Relaxed structures from a DFT study of the reaction Ge-S + NH3 → Ge-NH2 + H-S of one molecule with one Ge-S bond in amorphous GeS2

They can include metastable forms, forms that only their symmetry keeps from distorting, and reference structures, such as a clean host or a free molecule. Many lattices were held, and may come from another functional. Learned potentials proposed many of the starting structures, and made any amorphous part.

A cell of the film with the gas or its products, at a minimum along the reaction's path (34 Ge, 3 H, 1 N and 68 S atoms), relaxed in r2SCAN+rVV10:
106
Lattice="14.2272 -0.506 -0.2694 -0.4962 14.2241 -0.0402 -0.2698 -0.0432 13.937" pbc="T T T"
N 10.55 11.875 0
Ge 9.997 1.605 0.163
Ge 12.825 3.231 0.207
Ge 2.49 8.828 0.171
Ge 6.95 1.447 0.344
S 13.587 1.22 0.857
H 10.061 11.995 0.883
S 4.842 1.482 0.955
S 11.804 9.011 0.997
S -0.089 5.443 1.075
S 8.527 6.356 1.109
S 8.214 10.119 1.176
Ge 10.879 6.28 1.308
S 10.954 3.394 1.382
S 5.54 8.022 1.628
S 5.208 11.915 1.691
S 8.426 1.072 1.869
S 5.492 4.851 2.031
Ge 7.744 8.145 2.067
H 9.099 10.424 2.154
S -0.23 12.364 2.287
S 2.539 9.411 2.358
Ge 4.73 9.873 2.5
Ge 4.591 2.929 2.645
S 2.387 2.573 2.742
Ge 12.626 10.288 2.674
S 2.165 6.164 3.647
S 11.364 6.49 3.601
S 10.75 10.865 3.763
Ge 1.233 11.338 3.795
Ge 5.83 12.233 3.789
S 12.041 0.094 3.901
S 13.64 3.392 3.897
S 8.012 12.595 3.964
Ge 6.271 4.841 4.147
Ge 1.636 4.074 4.206
S 8.139 8.328 4.238
S -0.299 9.627 4.267
S 8.465 4.587 4.376
S 4.63 13.93 4.53
S 5.547 2.8 4.643
S 5.24 10.25 4.631
Ge 9.458 6.577 4.657
Ge 13.153 1.608 5.143
Ge 11.415 12.48 5.129
S 5.455 6.49 5.423
Ge 3.267 6.092 5.586
S 8.315 1.235 6.068
S 13.352 11.88 6.076
Ge 8.107 13.24 6.085
S 2.549 4.075 6.25
S 0.787 1.237 6.311
S 11.56 2.218 6.552
Ge 4.801 13.499 6.701
S 9.567 7.248 6.818
S 2.508 7.766 6.874
S 2.893 12.405 6.911
S 10.057 12.594 6.92
S 13.062 5.661 6.966
S 6.546 12.223 7.299
S -0.625 14.086 7.482
S 7.178 4.043 7.62
Ge 7.257 1.841 7.916
Ge 12.465 3.721 7.909
Ge 11.218 6.382 8.007
S 5.162 1.051 8.056
S 5.716 8.532 8.17
Ge 3.82 7.517 8.649
S 3.988 5.335 9.05
S 10.727 4.463 9.08
Ge 2.616 12.305 9.096
S 8.617 9.529 9.185
S 0.759 11.085 9.179
S -0.153 3.103 9.253
Ge 6.103 4.748 9.444
S 11.963 7.949 9.424
S 8.532 1.319 9.705
Ge 6.97 8.257 9.981
S 2.574 0.035 10.06
S 4.516 11.646 10.085
S 2.675 8.377 10.359
S 7.54 6.129 10.472
Ge 10.333 9.007 10.507
S 5.365 3.058 10.733
S 0.127 6.081 11.18
Ge 4.111 9.801 11.245
S 0.629 11.155 11.222
S 13.462 -0.253 11.328
Ge 7.122 1.839 11.324
Ge -0.244 3.909 11.307
S 11.437 10.751 11.32
Ge 0.687 13.369 11.516
S 6.082 9.013 11.88
S 11.982 3.092 11.993
S 9.477 8.306 12.439
S 6.52 0.043 12.48
S 1.408 3.041 12.512
S 7.866 3.051 13.112
S 3.348 10.478 13.232
H 9.931 12.478 13.233
Ge 0.316 1.229 13.292
Ge 0.581 6.503 13.298
Ge 10.563 10.151 13.297
S 0.098 8.673 13.507
S 1.343 13.868 13.594
S 2.777 6.657 13.763

A cell of the film after the reaction (34 Ge, 3 H, 1 N and 68 S atoms), relaxed in r2SCAN+rVV10:
106
Lattice="14.2272 -0.506 -0.2694 -0.4962 14.2241 -0.0402 -0.2698 -0.0432 13.937" pbc="T T T"
N 10.274 11.853 -0.107
Ge 10.001 1.599 0.186
Ge 12.838 3.228 0.225
Ge 2.507 8.823 0.173
H 7.553 10.054 0.252
Ge 6.953 1.452 0.357
S 13.616 1.222 0.885
H 10.249 12.024 0.897
S 4.843 1.494 0.958
S 11.869 8.999 0.976
S -0.067 5.441 1.074
S 8.54 6.382 1.148
S 8.331 10.161 1.348
S 10.969 3.389 1.4
Ge 10.889 6.298 1.351
S 5.557 8.033 1.659
S 5.234 11.906 1.689
S 8.423 1.092 1.89
S 5.503 4.858 2.037
Ge 7.759 8.166 2.118
S -0.222 12.363 2.246
S 2.537 9.414 2.359
Ge 4.726 9.878 2.518
Ge 4.594 2.94 2.647
S 2.39 2.582 2.744
Ge 12.625 10.296 2.658
S 2.18 6.171 3.647
S 11.365 6.511 3.643
S 10.719 10.937 3.637
Ge 1.233 11.36 3.778
Ge 5.844 12.239 3.79
S 12.044 0.114 3.882
S 13.646 3.414 3.905
S 8.02 12.605 3.964
Ge 1.642 4.085 4.208
Ge 6.281 4.841 4.153
S 8.142 8.334 4.291
S -0.309 9.664 4.283
S 8.473 4.589 4.39
S 4.637 13.935 4.525
S 5.551 2.802 4.645
S 5.229 10.268 4.645
Ge 9.456 6.58 4.697
Ge 13.159 1.615 5.132
Ge 11.412 12.473 5.076
S 5.465 6.488 5.432
Ge 3.276 6.094 5.588
S 13.357 11.879 6.022
S 8.322 1.235 6.079
Ge 8.112 13.237 6.085
S 0.787 1.238 6.3
S 2.554 4.08 6.252
S 11.562 2.203 6.546
Ge 4.803 13.502 6.697
S 9.559 7.229 6.865
S 2.509 7.767 6.87
S 2.884 12.422 6.904
S 10.071 12.573 6.887
S 13.049 5.642 7.018
S 6.546 12.223 7.298
S -0.634 14.074 7.448
S 7.174 4.042 7.62
Ge 7.259 1.839 7.925
Ge 12.455 3.685 7.928
S 5.163 1.05 8.058
Ge 11.192 6.338 8.057
S 5.708 8.552 8.163
Ge 3.816 7.528 8.646
S 10.702 4.402 9.095
S 3.993 5.351 9.07
Ge 2.599 12.323 9.087
S 8.616 9.557 9.205
S 0.744 11.1 9.201
S -0.164 3.064 9.27
Ge 6.109 4.752 9.445
S 11.928 7.874 9.509
S 8.53 1.314 9.713
Ge 6.967 8.266 9.964
S 2.558 0.054 10.057
S 4.499 11.664 10.085
S 2.648 8.399 10.337
S 7.564 6.143 10.442
Ge 10.316 9.008 10.537
S 5.375 3.068 10.742
S 0.167 6.054 11.174
Ge 4.087 9.815 11.232
S 0.68 11.16 11.247
Ge 7.13 1.842 11.337
Ge -0.232 3.889 11.316
S 11.494 10.713 11.322
S 13.476 -0.277 11.391
Ge 0.718 13.372 11.545
S 6.044 8.983 11.862
S 11.997 3.082 12.011
S 6.516 0.052 12.492
S 1.429 3.033 12.517
S 9.44 8.376 12.49
S 7.879 3.051 13.122
S 3.365 10.476 13.239
Ge 0.355 1.23 13.327
Ge 0.614 6.487 13.293
Ge 10.588 10.168 13.307
H 10.496 12.551 13.33
S 0.128 8.659 13.474
S 1.399 13.881 13.612
S 2.807 6.653 13.772

A cell of the film after the gas was taken out (34 Ge and 68 S atoms), relaxed in r2SCAN+rVV10:
102
Lattice="14.2272 -0.506 -0.2694 -0.4962 14.2241 -0.0402 -0.2698 -0.0432 13.937" pbc="T T T"
Ge 9.924 1.513 0.149
Ge 12.767 3.194 0.195
Ge 2.476 8.875 0.176
Ge 6.871 1.429 0.305
S 8.559 10.09 0.724
S 13.558 1.179 0.779
S 4.755 1.511 0.894
S -0.09 5.373 1.089
S 8.678 6.343 1.132
S 11.835 8.622 1.251
S 10.906 3.274 1.39
Ge 11.028 6.122 1.534
S 5.732 8.091 1.538
S 5.465 11.843 1.629
S 8.324 1.074 1.855
Ge 7.962 8.242 1.899
S 5.408 4.916 1.986
S -0.306 12.155 2.132
S 2.643 9.422 2.364
Ge 4.842 9.861 2.479
Ge 4.535 2.97 2.577
S 2.33 2.627 2.694
Ge 12.563 10.19 2.774
S 2.098 6.229 3.615
S 10.699 10.964 3.695
Ge 1.196 11.355 3.74
Ge 5.901 12.233 3.764
S 12.001 0.195 3.944
S 13.61 3.453 3.893
S 11.397 6.27 3.851
S 8.06 12.647 3.955
Ge 6.202 4.886 4.095
S 8.306 8.493 4.077
Ge 1.605 4.124 4.167
S 8.388 4.689 4.389
S -0.283 9.649 4.387
S 4.621 13.886 4.48
S 5.519 2.819 4.562
S 5.291 10.258 4.617
Ge 9.434 6.655 4.692
Ge 11.412 12.527 5.104
Ge 13.081 1.72 5.194
S 5.407 6.543 5.367
Ge 3.219 6.163 5.54
S 8.28 1.251 6.05
S 13.363 11.96 6.04
Ge 8.118 13.261 6.084
S 2.545 4.13 6.197
S 0.704 1.363 6.397
S 11.475 2.434 6.555
Ge 4.782 13.436 6.654
S 9.488 7.403 6.834
S 2.491 7.812 6.87
S 2.897 12.3 6.89
S 10.069 12.624 6.915
S 13.046 5.873 6.991
S 13.529 13.639 7.223
S 6.556 12.205 7.265
S 7.024 4.034 7.598
Ge 7.179 1.834 7.878
Ge 12.408 3.931 7.912
S 5.101 0.989 7.997
Ge 11.206 6.625 8.016
S 5.726 8.381 8.239
Ge 3.763 7.466 8.66
S 10.711 4.724 9.122
S 3.829 5.278 9.06
S 0.751 10.993 9.069
Ge 2.629 12.192 9.083
S -0.217 3.275 9.225
Ge 5.934 4.649 9.449
S 11.987 8.27 9.361
S 8.576 9.348 9.434
S 8.457 1.335 9.669
S 2.557 -0.087 10.035
S 4.556 11.544 10.034
Ge 6.884 8.07 10.107
S 2.618 8.359 10.351
S 7.351 5.931 10.611
S 5.221 2.922 10.691
Ge 10.319 8.836 10.725
S 0.244 11.128 11.051
S 13.376 -0.179 11.177
Ge 4.075 9.753 11.247
Ge 7.033 1.791 11.295
Ge -0.311 3.992 11.308
S 0.012 6.176 11.251
Ge 0.526 13.326 11.392
S 11.918 3.113 11.982
S 5.966 8.864 11.969
S 10.88 10.569 12.05
S 1.353 3.054 12.445
S 9.745 7.422 12.359
S 6.459 -0.006 12.464
S 7.785 3.015 13.062
Ge 0.244 1.232 13.176
S 3.239 10.546 13.153
Ge 0.527 6.549 13.362
S 1.196 13.804 13.475
S 0.058 8.719 13.626
Ge 10.077 9.238 13.655
S 2.743 6.702 13.757

A cell of the film with the gas or its products, at a minimum along the reaction's path (34 Ge, 3 H, 1 N and 68 S atoms), relaxed in r2SCAN+rVV10:
106
Lattice="13.929 0.1517 0.3745 0.147 13.489 0.2666 0.3714 0.2651 14.7419" pbc="T T T"
S 8.292 0.537 0.386
Ge 8.893 6.404 0.448
S 1.508 10.65 0.632
S 4.726 13.526 0.64
Ge 6.349 1.427 0.803
S 11.934 2.253 0.972
S 3.034 3.008 1.096
S 10.176 7.885 1.509
S 4.737 5.905 1.691
Ge 2.656 6.678 1.908
S 8.416 5.102 2.213
S 13.182 8.447 2.246
Ge 1.003 9.511 2.487
S 11.755 12.685 2.725
S 0.878 0.782 2.841
Ge 12.628 1.146 2.786
S 11.957 5.12 2.923
S 6.084 1.993 2.971
S 1.36 5.249 3.023
Ge 10.083 6.304 3.087
S 2.864 8.494 3.179
S 7.3 9.001 3.337
Ge 13.45 6.638 3.514
S 4.856 11.798 4.068
S 10.722 9.87 4.204
S 6.095 7.617 4.259
S 0.51 10.765 4.278
S 8.12 12.562 4.368
Ge 6.136 13.601 4.402
Ge 12.275 11.426 4.488
S 2.932 2.724 4.629
Ge 6.82 10.78 4.598
S 11.71 1.93 4.709
Ge 1.02 1.655 4.878
S 9.631 6.813 5.21
S 13.158 3.093 5.574
S 13.306 7.322 5.625
Ge 11.296 8.249 5.602
S 5.362 4.616 6.065
S 5.599 0.968 6.181
S 11.729 12.487 6.389
Ge 6.185 8.088 6.48
Ge 3.355 3.752 6.566
S 1.637 13.369 6.588
S 7.099 10.09 6.701
S 1.855 5.367 6.821
S 4.008 8.434 6.867
Ge 3.66 0.451 7.183
S 9.661 3.98 7.688
S 11.136 8.782 7.744
S 7.414 6.834 7.88
Ge 3.059 6.825 8.037
Ge 11.79 10.893 7.954
Ge 6.051 5.095 8.133
S 3.175 2.325 8.288
S 4.426 12.093 8.441
S 13.929 10.922 8.731
S 8.631 0.49 8.917
S 12.223 0.926 8.909
S 1.457 7.89 9.146
Ge 14.125 13.086 9.052
Ge 8.62 2.678 9.184
S 12.8 4.508 9.22
S 6.498 3.31 9.388
S 4.365 5.697 9.431
Ge 10.633 4.683 9.577
S 10.459 11.186 9.684
S 9.902 6.671 10.237
Ge 3.011 11.709 10.154
Ge 10.646 13.322 10.282
S 1.748 4.499 10.427
Ge 2.612 9.3 10.442
S 1.525 13.395 10.358
S 4.744 8.858 10.537
S 9.835 3.143 10.984
Ge 13.529 4.538 11.335
S 7.521 10.042 11.562
S 4.178 12.095 12.035
S 3.663 2.131 12.239
S 12.896 2.563 12.228
S 13.119 6.551 12.188
Ge 10.914 6.777 12.227
S 1.245 9.462 12.227
Ge 2.647 4.108 12.399
Ge 5.401 10.216 12.375
S 10.806 13.401 12.46
S 10.863 8.917 12.784
S 4.24 5.558 12.878
Ge 8.776 9.484 13.337
Ge 8.56 13.067 13.299
S 10.195 5.287 13.728
S 1.018 4.343 13.929
S 4.618 8.733 13.902
Ge 2.483 9.184 14.04
H 6.15 12.238 13.955
N 5.989 11.241 14.123
Ge 13.951 2.537 14.205
S 7.61 7.75 14.196
S 1.317 0.612 14.314
Ge 3.338 1.611 14.363
S 6.761 3.62 14.407
H 6.83 10.886 14.602
S 9.132 11.167 14.697
Ge 4.83 4.63 14.835
S 1.869 7.187 14.783
H 5.205 11.168 14.775

A cell of the film with the gas or its products, at a minimum along the reaction's path (34 Ge, 3 H, 1 N and 68 S atoms), relaxed in r2SCAN+rVV10:
106
Lattice="13.929 0.1517 0.3745 0.147 13.489 0.2666 0.3714 0.2651 14.7419" pbc="T T T"
Ge 8.718 6.336 0.392
Ge 6.333 0.827 0.706
S 11.971 2.158 0.849
S 1.426 10.862 0.846
S 3.042 2.765 0.911
H 6.903 11.647 0.999
S 10.011 7.843 1.434
S 4.704 5.765 1.651
Ge 2.69 6.687 1.665
N 6.689 12.308 1.761
S 13.173 8.435 2.004
S 8.291 5.039 2.175
H 5.875 11.957 2.276
H 7.511 12.288 2.373
S 1.264 5.203 2.524
Ge 0.945 9.438 2.479
S 0.998 0.753 2.552
Ge 12.735 1.084 2.652
S 11.845 5.059 2.687
S 11.837 12.61 2.659
S 5.983 1.7 2.771
Ge 9.985 6.241 2.99
S 2.825 8.398 3.089
Ge 13.372 6.567 3.191
S 7.421 9.125 3.575
S 10.736 9.823 4.151
Ge 6.069 0.147 4.328
S 0.476 10.598 4.34
S 3.013 3.05 4.399
S 6.063 7.818 4.385
Ge 12.295 11.374 4.447
Ge 1.276 1.676 4.564
S 11.903 1.834 4.616
S 4.979 11.75 4.561
S 8.25 12.646 4.739
Ge 6.999 10.827 4.964
S 9.659 6.726 5.148
S 13.344 7.191 5.332
S 13.373 3.055 5.354
Ge 11.355 8.144 5.459
S 5.33 4.795 6.059
S 2.047 13.397 6.055
S 5.687 1.281 6.191
Ge 3.301 3.913 6.427
S 11.761 12.427 6.36
Ge 6.222 8.115 6.635
S 1.848 5.571 6.775
Ge 3.684 0.624 6.935
S 7.3 10.02 7.005
S 4.072 8.587 7.085
S 11.364 8.618 7.635
S 9.588 3.869 7.65
Ge 11.696 10.794 7.865
S 7.435 6.78 7.958
S 3.043 2.433 8.089
Ge 3.051 6.916 8.107
S 4.383 12.169 8.117
Ge 6.003 5.099 8.155
S 8.41 0.429 8.809
S 13.791 10.878 8.891
S 12.038 0.822 9.024
Ge 8.499 2.616 9.149
S 12.738 4.458 9.165
S 1.432 7.956 9.266
S 6.385 3.271 9.359
Ge 10.569 4.575 9.539
S 4.338 5.733 9.472
S 10.209 11.04 9.457
Ge 13.793 12.916 9.535
Ge 3.134 11.806 9.909
S 9.847 6.573 10.176
Ge 10.363 13.157 10.166
S 1.581 13.472 10.238
S 1.697 4.615 10.359
Ge 2.535 9.464 10.493
S 9.744 3.033 10.938
S 4.531 8.639 10.888
Ge 13.487 4.582 11.275
S 7.482 10.048 11.468
S 4.489 12.317 11.619
S 3.641 2.21 11.962
Ge 5.358 10.31 12.091
S 12.864 2.613 12.158
S 13.007 6.554 12.18
Ge 10.792 6.708 12.197
Ge 2.674 4.18 12.302
S 1.375 10.037 12.33
S 10.644 13.199 12.302
S 10.659 8.849 12.724
S 4.343 5.505 12.892
Ge 8.384 12.941 13.116
Ge 8.566 9.373 13.322
S 10.041 5.222 13.675
S 1.058 4.379 13.849
S 1.324 0.583 13.979
Ge 3.388 1.505 14.045
Ge 13.992 2.56 14.092
Ge 2.669 9.668 14.13
S 7.387 7.665 14.18
S 4.898 9.974 14.24
S 2.195 7.538 14.439
S 6.772 3.337 14.484
S 8.761 0.926 14.626
S 8.98 11.093 14.577
Ge 4.921 4.422 14.8
S 5.067 13.491 14.756

A cell of the film after the reaction (34 Ge, 3 H, 1 N and 68 S atoms), relaxed in r2SCAN+rVV10:
106
Lattice="13.929 0.1517 0.3745 0.147 13.489 0.2666 0.3714 0.2651 14.7419" pbc="T T T"
Ge 4.48 4.285 0.228
S 8.348 0.501 0.322
Ge 8.728 6.469 0.412
S 4.51 9.37 0.363
S 4.864 13.334 0.48
Ge 6.385 1.31 0.769
S 11.902 2.225 0.955
S 1.333 10.873 1.048
S 3.115 2.833 1.186
H 4.332 10.431 1.177
S 9.897 8.015 1.538
S 4.613 5.873 1.8
Ge 2.535 6.707 1.825
S 13.061 8.457 2.13
S 8.155 5.227 2.204
S 1.101 5.178 2.602
S 11.663 5.162 2.741
Ge 0.796 9.457 2.667
S 0.781 1.035 2.841
Ge 12.523 1.207 2.836
S 11.703 12.707 2.821
S 6.065 1.826 2.933
Ge 9.842 6.399 3.08
Ge 13.239 6.59 3.316
S 2.585 8.321 3.371
S 7.044 8.713 3.426
S 4.787 11.623 3.987
S 10.643 9.855 4.239
S 8.041 12.352 4.334
Ge 6.075 13.421 4.321
S 5.834 7.457 4.511
S 0.322 10.657 4.493
Ge 6.72 10.584 4.604
Ge 12.142 11.453 4.607
S 11.569 2 4.735
S 2.754 3.067 4.702
Ge 0.818 2.019 4.839
S 9.547 6.803 5.253
S 12.904 3.38 5.458
S 13.23 7.196 5.464
Ge 11.258 8.207 5.59
S 5.408 0.902 6.029
S 1.17 0.133 6.098
S 5.304 4.598 6.223
S 11.548 12.466 6.513
Ge 6.197 7.974 6.69
S 7.103 9.992 6.727
Ge 3.401 0.352 6.797
Ge 3.293 3.768 6.753
S 1.905 5.452 7.228
S 3.455 11.604 7.254
S 4.126 8.421 7.433
S 11.209 8.738 7.742
S 9.76 3.973 7.832
S 7.502 6.683 7.992
Ge 11.921 10.838 7.986
S 3.148 2.082 8.246
Ge 6.143 4.933 8.262
Ge 3.199 6.753 8.541
S 14.136 10.849 8.455
Ge 0.423 12.819 8.628
S 8.933 0.362 8.956
S 12.532 0.844 9.168
Ge 8.777 2.548 9.252
S 6.595 2.989 9.273
S 12.817 4.515 9.363
Ge 3.518 11.487 9.47
S 4.583 5.495 9.733
S 5.657 12.036 9.699
Ge 10.654 4.686 9.757
S 1.79 7.818 9.915
S 10.931 11.068 9.93
S 2.008 13.088 10.143
S 9.977 6.698 10.407
Ge 10.901 13.225 10.429
S 1.808 4.365 10.504
Ge 3.044 9.444 10.809
S 9.824 3.12 11.123
S 8.167 10.081 11.185
S 5.034 8.694 11.369
Ge 6.05 10.688 11.419
Ge 13.591 4.559 11.452
S 3.796 2.102 12.303
S 13.211 6.564 12.347
S 12.916 2.614 12.351
Ge 11.004 6.818 12.398
Ge 2.731 4.049 12.478
S 1.892 10.362 12.498
H 5.663 12.675 12.629
S 10.872 13.312 12.605
N 5.343 11.713 12.737
S 4.281 5.528 13.035
S 10.926 8.941 13.027
Ge 8.515 13.107 13.226
Ge 8.75 9.489 13.259
H 5.552 11.389 13.68
S 10.281 5.332 13.895
S 7.542 7.673 13.881
S 1.143 4.335 14.026
S 1.359 0.595 14.322
Ge 14.011 2.555 14.296
Ge 3.433 1.487 14.396
S 6.784 3.575 14.487
Ge 2.754 9.674 14.451
S 2.086 7.575 14.583
S 8.644 11.162 14.64

A cell of the film after the gas was taken out (34 Ge and 68 S atoms), relaxed in r2SCAN+rVV10:
102
Lattice="13.929 0.1517 0.3745 0.147 13.489 0.2666 0.3714 0.2651 14.7419" pbc="T T T"
S 8.353 0.517 0.272
Ge 8.744 6.368 0.467
Ge 6.366 1.278 0.683
S 11.977 2.179 0.921
S 3.13 2.805 1.04
S 1.498 10.884 0.964
S 10.037 7.871 1.506
S 4.745 5.807 1.751
Ge 2.722 6.738 1.797
S 13.217 8.436 2.063
S 8.319 5.068 2.25
S 1.304 5.223 2.62
Ge 0.953 9.461 2.574
S 11.873 5.093 2.73
S 11.789 12.628 2.717
S 0.876 0.835 2.823
Ge 12.624 1.113 2.768
S 5.957 1.808 2.837
Ge 10.011 6.271 3.062
Ge 13.4 6.585 3.278
S 2.816 8.417 3.252
S 7.169 8.822 3.388
S 4.776 11.654 4.118
S 10.729 9.79 4.164
S 8.047 12.428 4.295
Ge 6.064 13.467 4.326
S 5.983 7.485 4.405
S 0.429 10.63 4.412
Ge 12.237 11.38 4.506
S 2.822 2.931 4.636
Ge 6.756 10.649 4.596
S 11.657 1.909 4.659
Ge 0.943 1.794 4.827
S 9.675 6.732 5.217
S 13.354 7.204 5.418
S 13.047 3.183 5.466
Ge 11.36 8.166 5.531
S 5.493 1.033 6.015
S 5.309 4.659 6.138
S 11.626 12.427 6.389
S 1.528 13.484 6.48
Ge 3.297 3.81 6.632
Ge 6.181 8.03 6.597
S 7.136 10.019 6.71
Ge 3.583 0.469 7.007
S 1.84 5.455 6.984
S 4.053 8.484 7.168
S 11.315 8.675 7.69
S 9.683 3.968 7.766
Ge 11.824 10.827 7.928
S 4.129 11.899 7.938
S 7.44 6.768 7.96
Ge 6.063 5.04 8.206
S 3.17 2.272 8.27
Ge 3.073 6.839 8.262
S 13.992 10.92 8.633
S 8.674 0.429 8.908
S 12.24 0.872 8.976
Ge 14.152 13.077 9.002
Ge 8.654 2.613 9.221
S 12.78 4.56 9.316
S 6.502 3.185 9.357
S 1.486 7.895 9.445
S 4.409 5.632 9.565
Ge 10.609 4.683 9.675
S 10.528 11.069 9.686
Ge 3.17 11.721 9.94
S 9.893 6.687 10.314
Ge 10.655 13.209 10.31
S 1.633 13.331 10.266
S 1.739 4.555 10.478
Ge 2.618 9.418 10.625
S 9.813 3.107 11.05
S 4.608 8.585 11.049
Ge 13.525 4.62 11.423
S 4.694 12.326 11.461
S 7.587 10.096 11.556
S 3.71 2.174 12.131
Ge 5.454 10.33 12.134
S 12.934 2.622 12.278
S 13.072 6.602 12.342
Ge 10.854 6.81 12.332
Ge 2.704 4.137 12.418
S 1.453 10.069 12.435
S 10.729 13.259 12.475
S 10.702 8.939 12.932
S 4.335 5.534 12.956
Ge 8.388 12.991 13.284
Ge 8.571 9.442 13.469
S 10.118 5.274 13.769
S 1.115 4.378 13.979
S 1.397 0.598 14.218
Ge 3.479 1.484 14.222
Ge 14.048 2.561 14.218
S 7.415 7.664 14.228
Ge 2.754 9.72 14.223
S 4.953 10.161 14.302
S 6.83 3.559 14.43
S 2.293 7.585 14.55
S 8.702 11.152 14.801
Ge 4.897 4.529 14.877
S 5.292 13.576 14.95
